Computed values

According to OFR2, CuAl2-type FeGe2 (+2.4% (110) biaxial strain, out-of-plane dimension fixed) has a total magnetic moment per atom of 0.49 μ_B/atom. At the DFT (PBEsol) level, V6CoSe2 (space group P-62m) (lattice fixed to that of Ti6CoSe2) (remark: doubtful: two programs disagree under PBEsol) shows a total magnetic moment per atom of 0.07 μ_B/atom.